Calculated properties

We ran r²SCAN on Ba3LaPd3Si20 [Pm-3n] and found that its energy of formation is -0.4 eV/atom.